First-principles data

## CoNi2Cu2 (space group P-3m1)
DFT (PBEsol) results
formation energy from the elements: 0.0 eV per atom